DFT results

Compound & Symmetry & Theory & Remark & Heat of formation [eV atom⁻¹] & experiment \\
\hline
ScIn2P2As & P-6m2 & DFT (LDA) & - & -0.2 & - \\
Cl1 H1 Na2 & R$\bar{3}$m & DFT-r2SCAN & - & -1.2 & - \\
Au1 Si1 Sm1 & P4/nmm & MACE-MPA-0 (machine-learned potential) & - & -0.7 & - \\
WMoSe6 & P4/mmm & BLYP & doubtful: it includes the strain energy of another functional's geometry & 0.1 & - \\
ordered Sc$_{0.5}$In$_{0.5}$N & C2/m & DFT (LDA) & - & -1.2 & - \\
germanium nitride (Ge$_{3}$N$_{4}$) & I$\bar{4}$3d & MS2 & doubtful: it includes the strain energy of another functional's geometry & 0.0 & Ge3N4 (phase not stated): formation enthalpy -61.9 kJ/mol (298 K) \\
Cu1 In1 O4 Sn1 & Pmc2$_{1}$ & MACE-MPA-0 (machine-learned potential) & - & -1.3 & - \\
As1 Ga1 P2 Sb2 & Cm & AM05 & - & 0.1 & - \\
Al2 As5 In2 Sb1 & R3m & DFT-r2SCAN & - & -0.3 & - \\
ordered SnSe$_{0.25}$S$_{0.75}$ & Pm$\bar{3}$m & MACE-MPA-0 (machine-learned potential) & - & -0.4 & - \\
Nb1 O6 Sc1 Sr2 & Pmm2 & DFT-PBE & - & -3.1 & - \\
Ga4Al2P3As3 & P3m1 & DFT (LDA) & doubtful: it includes the strain energy of another functional's geometry & -0.4 & - \\
ordered In$_{0.5}$Ga$_{0.5}$Sb & F$\bar{4}$3m & DFT (LDA) & - & -0.1 & - \\
C7 Ge1 Si4 & P$\bar{6}$ & PET-MAD-S 1.6+D3(BJ) (machine-learned potential) & doubtful: it relaxed to a cell whose proportions differ from the given one's by over 8% & 0.4 & - \\
GST124 (GeSb$_{2}$Te$_{4}$) & R$\bar{3}$m & rev-vdW-DF2 & - & 0.0 & formation enthalpy -79.14 kJ/mol (layered tetradymite-like, 298 K, silver-saturated, extrapolated from 455-505 K, EMF of galvanic cells) \\
Hg2SSe & Amm2 & rVV10 & - & 0.0 & - \\
α-LiGaO2 & R-3m & revPBE & doubtful: it includes the strain energy of another functional's geometry & -1.8 & - \\
Bi1 S1 Sb1 Te2 & Pm & DFT-PBEsol & - & -0.2 & - \\
As2 B1 In3 P2 & Cm & revPBE & doubtful: it includes the strain energy of another functional's geometry & 0.0 & - \\
As1 W1 & I4$_{1}$md & DFT-PBE & - & 0.2 & - \\
Mo2 Re1 S8 Ta1 & Pmm2 & DFT (LDA) & doubtful: it includes the strain energy of another functional's geometry & -1.1 & - \\
Nb1 O6 Ru1 Sr2 & C2/m & MACE-MPA-0 (machine-learned potential) & - & -2.5 & - \\
zirconium germanate (ZrGeO$_{4}$) & P$\bar{4}$m2 & DFT-PBE & - & -2.3 & - \\
C1 Li1 S2 & P2$_{1}$/c & DFT-PBEsol & - & -0.3 & - \\
Br1 Cl1 In1 K1 & P4mm & DFT-PBE & doubtful: it includes the strain energy of another functional's geometry & -1.3 & - \\
P4 Sb2 Zn3 & P$\bar{4}$3m & DFT-r2SCAN & - & 0.2 & - \\
BaPbHf2O6 & I-42m & SevenNet-0 (machine-learned potential) & - & -3.0 & - \\
Cd2 Ni1 Se4 Zn1 & Pm & MACE-MPA-0 (machine-learned potential) & - & -0.4 & - \\
Hf3ZrO8 & Amm2 & DFT (LDA) & doubtful: it includes the strain energy of another functional's geometry & -4.0 & - \\
CoRuGeSi & Pmn21 & DFT (LDA) & - & -0.4 & - \\
ordered MgS$_{0.8}$Se$_{0.2}$ & I$\bar{4}$m2 & DFT-PBEsol & - & -1.4 & - \\
ordered GaTe$_{0.5}$Se$_{0.5}$ & R3m & PBE+D3(BJ) & - & -0.4 & - \\